First-principles data

HSE06+rVV10 on r2SCAN+rVV10 geometries predicts that Ca single atom on pristine GaSe monolayer, free-standing (landing site, 64 atoms in the sheet supercell) has a HOMO level, with the atom-side vacuum level as zero of -4.63 eV and an ε_LUMO relative to E_vac on the atom's side of -2.65 eV.

B2GP-PLYP-D3(BJ)//ωB97X-D3(BJ) gives the gas-phase dissociative ionization e⁻ + Zr(NH2)(NMe2)2 → Zr(NH2)(NMe2)⁺ + NMe2 + 2 e⁻ (remark: not checked against measurements) a thermochemical onset at 0 K of 9.68 eV.

RPA@PBEsol//r2SCAN+rVV10 gives H₂O/chlorinated m-HfO₂(1̄11) with 2.3 terminal + 6.9 bridging Cl nm⁻² (not dissociated, surface concentration 0.76E14 cm-2) (remark: not checked against measurements) an adsorption energy E_ads (negative = exothermic) of -0.29 eV.

PBE0-D3(BJ)//ωB97X-D3(BJ) gives the gas-phase dissociative electron attachment e⁻ + EtCOOH → CH3CH2CO2⁻ + H (parent molecule: propionic acid) (remark: not checked against measurements) a thermochemical onset at 0 K of 1.39 eV.

r2SCAN on r2SCAN+rVV10 geometries predicts that the reaction Al-O + H2 → Al-H + H-O of one molecule with one Al-O bond in amorphous phase of Al₂O₃ (one scissile bond of 1.83 Å chosen for a low-energy transition state and product, 5 O around the attacked Al, 3 Al around the leaving O at 118° and 148° to the scissile bond) (remark: the same calculation in r2SCAN+rVV10 missed its lab check on reaction energies; a learned potential made the glass; other bonds change too; the search is unsure in glasses with a metal; includes a lasting rearrangement of the glass) has a reaction energy relative to the gas-phase molecule and the pristine glass (negative = exothermic) of 0.54 eV.

HSE06-D3(BJ)//r2SCAN+rVV10 predicts that the reaction O-SiH(NMe2)2* + NH2 → O-SiH(NMe2)(NMeCH2)* + NH3 (hydrogen abstraction by a radical; following O-H* + SiH(NMe2)3 → O-SiH(NMe2)2* + HNMe2; the grafted Si is bonded to one O of the surface) on (101) surface of α-cristobalite SiO₂ with 4.9 Q³ silanols per nm² (lateral cell size 1.63 nm²) has a vacuum-aligned lowest empty level of the slab after reaction and purge of any gaseous product of -1.15 eV.

r2SCAN+rVV10 predicts that layered hexagonal (held flat) AlN with Ca on 8.33% of the cation sites and Ta on 4.17% of the cation sites (stress-free, one quasi-random Al42Ca4Ta2N48 cell) (remark: not checked against measurements) has a relative energy with respect to the wurtzite phase of 186.5 meV per formula unit.

DFT-r2SCAN gives the [112̄] symmetric tilt GB Σ25(534) of body-centred cubic W (remark: this method missed its lab check) a grain-boundary energy, γGB of 2.560 J/m² and a grain-boundary free volume per unit area of 0.26 Å.

r2SCAN+SOC + Boltzmann transport with a constant mean free path predicts that hexagonal HfBe₅ intermetallic in P6/mmm, hexagonal (geometry optimized at the r²SCAN level) (remark: the same calculation in r2SCAN missed its lab check) has an effective carrier density derived from the magnitude of the averaged Hall coefficient at 295 K of 1.13 ×10²² cm⁻³ and a Hall-effect mobility at 295 K per nm of carrier mean free path of 2.98 cm²/(V s).

HSE06 on r2SCAN geometries predicts that a Zn atom (bonded to 4 O; 3.84 Å from the defect) at interstitial H (charge -1; as H on metal; nearest metals Zn at 1.5 Å, Zn at 1.9 Å, Zn at 2.3 Å, In at 2.7 Å and Zn at 3.3 Å) in amorphous In-Ga-Zn oxide (In:Ga:Zn = 2:1:2) (remark: such values missed their lab check; a learned potential made the glass; usually not the lowest form at this charge; includes a lasting rearrangement of the glass) has an electric quadrupole interaction constant C_Q(⁶⁷Zn) of 28.9 MHz.

ωB97X-D3(BJ) gives gaseous Al(iPr)3⁻ (doublet, anion of: triisopropylaluminium) a center–ligand internuclear distance R(Al–C) of 2.033 Å, a narrowest C–Al–C angle of 108 ° and a widest angle at aluminum between two Al–C bonds of 114 °.

LAK on r2SCAN geometries gives an O atom (bonded to 1 In, 2 Ga and 1 Zn; 3.55 Å from the defect) at an O vacancy (charge 0; the missing O was bonded to 2 In, 1 Ga and 1 Zn; nearest metals In at 1.9 Å, Zn at 2.0 Å, Ga at 2.0 Å, In at 2.1 Å and Zn at 3.3 Å) in InGaZnO₄ (amorphous) (remark: such values missed their lab check; a learned potential made the glass) an oxygen-17 quadrupolar coupling C_Q of -2.29 MHz.

optB88-vdW//rev-vdW-DF2 gives the (110) facet of NiAl, Al/Ni-terminated, with adsorbed NO (lateral cell area: 0.94 nm²) (remark: not checked against measurements) an average adsorption energy per adsorbate at a coverage of 1.1 nm⁻² (negative if bound) of -2.07 eV, an average adsorption energy per adsorbate at a coverage of 2.1 nm⁻² (negative if bound) of -1.97 eV, an average adsorption energy per adsorbate at a coverage of 4.3 nm⁻² (negative if bound) of -1.83 eV, an average adsorption energy per adsorbate at a coverage of 5.3 nm⁻² (negative if bound) of -1.75 eV, an average adsorption energy per adsorbate at a coverage of 13.8 nm⁻² (negative if bound) of -1.42 eV and an average adsorption energy per adsorbate at a coverage of 14.9 nm⁻² (negative if bound) of -1.34 eV.

DFT-PBEsol predicts that monoclinic CaCu₂Sn₂ intermetallic in C2/m, monoclinic (structure optimized with r2SCAN, axes chosen so that a > c > b) has a constant-mean-free-path ρλ (harmonic mean over the three principal axes) of 14.6 ×10⁻¹⁶ Ω m².

ωB97M-V//ωB97X-D3(BJ) predicts that the PBr₂⁻ + Br dissociation channel of electron attachment to an isolated PBr₃ molecule (remark: not checked against measurements) has a thermochemical onset at 0 K of 0.69 eV.

DFT-HSE06 gives the W_Ti defect in tetragonal perovskite BaTiO₃ (remark: the perfect host is probably unstable at 0 K; spin-orbit coupling matters here, and is left out; less sure for a partly filled d or f shell; the host's gap is unsure) a transition level ε(+2/+1) measured from the VBM of 2.97 eV and a transition level ε(+2/+1) measured down from the CBM of 0.40 eV.